cubic CsMnF3 (space group Pm-3m) / PBEsol / formation energy from the elements -2.53 eV/atom
CInSSc (space group P3m1) / vdW-DF-cx / formation energy from the elements -0.40 eV/atom
tolbachite (Cl$_2$Cu) (space group C2/m) / PET-OMat-S (machine-learned potential) (remark: doubtful: it includes the strain energy of another functional's geometry) / formation energy from the elements -0.68 eV/atom; vs observed: formation enthalpy -220.1 kJ/mol (298 K)
Ag$_3$Bi$_2$PS$_6$ (space group P$\bar{3}$m1) / PET-OMat-S (machine-learned potential) / formation energy from the elements -0.09 eV/atom
CHfN$_2$Ti$_2$ (space group I4mm) / LDA (remark: doubtful: it includes the strain energy of another functional's geometry) / formation energy from the elements -1.77 eV/atom
Mg2SSe (space group Cm) / LDA (remark: doubtful: it includes the strain energy of another functional's geometry) / formation energy from the elements -1.40 eV/atom
Mn$_2$NiS$_4$ (space group Fd$\bar{3}$m) / PET-OMat-S (machine-learned potential) / formation energy from the elements -0.62 eV/atom
ordered PbZr$_{0.5}$Hf$_{0.5}$O$_3$ (space group Fm$\bar{3}$m) / SevenNet-0 (machine-learned potential) / formation energy from the elements -2.50 eV/atom